{"compound": "W substituting for Cu at the Σ5 (310)[001] symmetric tilt grain boundary in θ-CuAl2", "system": "solute coverage 2.2 atoms/nm²", "method": "r²SCAN", "remark": "may include another fault beside the boundary; the solute changed the boundary's structure", "shortest W-Al contact [Å]": 2.49, "shortest W-Cu contact [Å]": 2.93, "Δδ_n (normal expansion, relative to clean GB) [Å]": -0.02}